First-principles data

Task: estimate the DFT (r2SCAN) result for the (100) facet of intermetallic CaPtCuGa2 (P4/nmm, tetragonal) (6.4 Å slab).
Answer: work function 3.9 eV

Task: estimate the HSE12s result for the (001) facet of intermetallic Ti3Ni (Cmcm, orthorhombic) (8.2 Å slab).
Answer: work function 3.8 eV

Q: What does DFT-PBEsol give for the (11-20) facet of lithium uranium nitride (Li2UN2) (P-3m1, trigonal) (6.9 Å slab)?
A: The work function is 2.5 eV.

Q: What does vdW-DF give for the (100) surface of BaNiZnAs2 (I-4m2) (4.1 Å film)?
A: The work function is 4.1 eV.

Task: estimate the optPBE-vdW result for the (010) facet of ScSbTe (Pnma, orthorhombic) (6.1 Å slab).
Answer: work function 4.8 eV

Task: estimate the WC result for the (110) surface of Sc2AsSb (P4/mmm) (14.0 Å film).
Answer: work function 4.5 eV

Task: estimate the DFT-PBEsol result for the (001) facet of intermetallic CoSn4 (I41/acd, tetragonal) (5.8 Å slab).
Answer: work function 4.1 eV

Task: estimate the DFT-PBEsol result for the (110) facet of intermetallic Pd3InSn2 (Cmcm, orthorhombic) (12.2 Å slab).
Answer: work function 4.4 eV

Q: What does DFT-PBEsol give for the (0001) facet of iron silicide (Fe3Si) (P63/mmc, hexagonal) (4.1 Å slab)?
A: The work function is 5.1 eV.

Q: What does hybrid DFT (HSE06) give for the (0001) surface of TaRh3 (P63/mmc) (6.6 Å film)?
A: The work function is 4.9 eV.

Q: What does hybrid DFT (HSE06) give for the (11-20) facet of intermetallic Sc4Au2CuGa (R-3m, rhombohedral) (7.0 Å slab)?
A: The work function is 3.8 eV.

Task: estimate the DFT (r2SCAN) result for the (11-20) facet of Ta4SnC2As (P-6m2, hexagonal) (8.1 Å slab).
Answer: work function 4.2 eV

Task: estimate the DFT (LDA) result for a neutral vacancy on the S sublattice (V_S) (next to 1 Ta and 2 W) in a sheet of tantalum tungsten tin sulfide (TaW2SnS8) (supercell size: 36 atoms) (remark: doubtful).
Answer: work function 6.0 eV

Q: What does DFT (r2SCAN) give for the (0001) surface of ScPt2Zn2Ga2 (R-3m) (13.8 Å film)?
A: The work function is 4.0 eV.

Task: estimate the DFT-PBEsol result for a (11-20) surface slab of InAu2SbBi2 (around 9 Å in thickness, indices relative to the ordered structure's axes).
Answer: work function 4.3 eV

Q: What does SG4 give for the (100) facet of intermetallic TaPt2Ni (Pmmn, orthorhombic) (11.0 Å slab)?
A: The work function is 4.9 eV.

Q: What does HISS give for the (101) facet of intermetallic TiAu2 (I4/mmm, tetragonal) (9.5 Å slab) (remark: doubtful)?
A: The work function is 4.7 eV.

Q: What does rev-vdW-DF2 give for a sheet of IrNiSe4 (C2/m) (3 layers)?
A: The work function is 5.5 eV.

Task: estimate the DFT-PBEsol result for the (11-20) facet of intermetallic IrCo2Pt (R-3m, rhombohedral) (6.6 Å slab).
Answer: work function 4.8 eV

Q: What does DFT-PBEsol give for the (100) surface of MnRu3 (Pmmn) (8.3 Å film)?
A: The work function is 5.0 eV.

Q: What does hybrid DFT (HSE06) give for the (100) facet of yttrium iron arsenide (YFe4As2) (P42/mnm, tetragonal) (7.1 Å slab) (remark: doubtful)?
A: The work function is 4.6 eV.

Task: estimate the DFT-PBEsol result for the (101) facet of ordered Hf2Ge0.5Si0.5 (P4/mcc, tetragonal) (10.2 Å slab).
Answer: work function 3.6 eV

Q: What does HISS give for the (001) facet of intermetallic Ti2Fe3Pt4 (C2/m, monoclinic) (23.0 Å slab) (remark: doubtful)?
A: The work function is 4.2 eV.

Q: What does DFT (r2SCAN) give for the (001) facet of niobium telluride (Nb2Te) (C2/m, monoclinic) (9.5 Å slab)?
A: The work function is 3.8 eV.